B2 RuSi, platinum substituting for ruthenium, substitution level 1/16 / DFT-HSE06 (remark: doubtful) / D(E) averaged from about 0.4 eV below to about 0.4 eV above E$_{F}$ 0.176 states/eV per atom
Ba2LiOsO6 in Fm-3m / r2SCAN+rVV10 / D(E) averaged from about 0.4 eV below to about 0.4 eV above E$_{F}$ 0.554 states/eV per atom
Na$_{2}$NbF$_{6}$ in P4$_{2}$/mnm, antimony substituting for niobium, substitution level 1/4 / DFT-PBEsol / D(E) averaged from about 0.4 eV below to about 0.4 eV above E$_{F}$ 0.687 states/eV per atom
CuAuLi$_{8}$ in I4$_{1}$/a / optB86b-vdW / D(E) averaged from about 0.4 eV below to about 0.4 eV above E$_{F}$ 0.370 states/eV per atom